Simulation summary

r2SCAN meta-GGA run on BeTiSi (space group Pnma, orthorhombic), (010) surface plane finished: surface energy γ = 2.26 J m-2
r2SCAN meta-GGA run on LuPaO4 (space group I41/amd) finished: r2SCAN full-QHA average linear CTE at room temperature = 10.2 ×10⁻⁶ K⁻¹, fraction of the positive contribution to thermal expansion canceled by modes with negative Grüneisen parameters at room temperature (r2SCAN) = 0.00 %
r2SCAN meta-GGA run on Al4ScCsCTe2Se4 (space group I-4m2, tetragonal) finished: density ρ = 4.42 g cm⁻³, E_hull (compound itself excluded from the hull) = 74 meV/atom, E_coh = 4.17 eV per atom
r2SCAN+rVV10 run on Li3SbAs2O9 (space group P-3, trigonal) finished: density ρ = 4.85 g cm⁻³, E_hull (compound itself excluded from the hull) = 31 meV/atom, E_coh = 4.39 eV per atom
r2SCAN+rVV10 run on PtTe16S7O56 (space group Pm, monoclinic) finished: cell volume per atom = 14.3 Å^3/atom
r2SCAN+rVV10 run on CdCu2SiS4 (space group I-42m, tetragonal), (001) surface plane finished: surface energy γ = 0.54 J m-2
r2SCAN meta-GGA run on Ti2HfSc2RbN6 (space group P-3m1, trigonal) finished: cell volume per atom = 11.9 Å^3/atom
r2SCAN+rVV10 run on VNbO5 (space group P21/m, monoclinic) finished: net spin moment = 0.00 μB per atom
r2SCAN+rVV10 run on Pb6S5 (space group C2/m, monoclinic) finished: formation enthalpy = -0.51 eV per atom
r2SCAN meta-GGA run on LuTa2B6 (space group R-3m) finished: formation enthalpy = -0.81 eV per atom
HSE06 hybrid DFT run on SnCdLi2Te4 (space group I-42m, tetragonal) finished: calculated VBM–CBM gap = 1.61 eV
r2SCAN meta-GGA run on Pt2Rh3Ni (space group P4/mmm, tetragonal), (100) surface plane finished: surface energy γ = 2.42 J m-2
r2SCAN meta-GGA run on UBaP2 (space group R-3m, rhombohedral) (remark: the magnetic order is undecided) finished: net spin moment = 0.50 μB per atom
r2SCAN meta-GGA run on Pd4CsSe2Cl4 (space group I-42m, tetragonal) finished: shear modulus = 8 GPa, Young's modulus = 23 GPa
r2SCAN meta-GGA run on La7O16 (space group C2/m, monoclinic) finished: formation enthalpy = -2.81 eV per atom
r2SCAN meta-GGA run on CoMnAs2 (space group P-3m1, trigonal) finished: formation enthalpy = -0.34 eV per atom